Simulation summary

Within r2SCAN+rVV10 shifted to the HSE06 gap, Rb4La3NpSe8 (space group R-3m, #166) is found to have a refractive index at 589 nm (across c) of 2.55 and a refractive index at 589 nm (along c) of 2.22.
TbErGeBr2 (space group P3m1) was studied in r2SCAN+rVV10 shifted to the HSE06 gap, where its refractive index at 589 nm (across c) equals 2.40 and its refractive index at 589 nm (along c) equals 3.11.
When NH3SO3 (Pbca) is measured, the refractive index is 1.553 (298 K). Within r2SCAN+rVV10 shifted to the HSE06 gap, NH3SO3 (space group Pbca, #61) is found to have a refractive index at 589 nm (along a) of 1.61, a refractive index at 589 nm (along b) of 1.61 and a refractive index at 589 nm (along c) of 1.62.
Within r2SCAN+rVV10 shifted to the HSE06 gap, CH4LiN3 (space group P2_1/c, #14) is found to have a refractive index at 589 nm (at 16° from a) of 1.67, a refractive index at 589 nm (along b) of 1.70 and a refractive index at 589 nm (at 29° from c) of 1.79.
Within r2SCAN+U shifted to the HSE06 gap, Ba2MnPdO6 (space group R-3m, #166) is found to have a refractive index at 589 nm (across c) of 3.40 and a refractive index at 589 nm (along c) of 3.13.
Within r2SCAN+rVV10 shifted to the HSE06 gap, La2ONAt (space group C2/m, #12) is found to have a refractive index at 589 nm (at 28° from c) of 2.37, a refractive index at 589 nm (at 56° from a) of 2.45 and a refractive index at 589 nm (along b) of 2.56.
C19H15ClN4O (space group Cc, #9) was studied in r2SCAN+rVV10 shifted to the HSE06 gap, where its refractive index at 589 nm (at 30° from c) equals 1.79, its refractive index at 589 nm (along b) equals 1.99 and its refractive index at 589 nm (at 42° from a) equals 2.05.
Within r2SCAN shifted to the HSE06 gap, Ag2CdSiSe2S2 (space group C2, #5) is found to have a refractive index at 589 nm (along b) of 2.68, a refractive index at 589 nm (at 21° from c) of 2.68 and a refractive index at 589 nm (at 46° from a) of 2.76.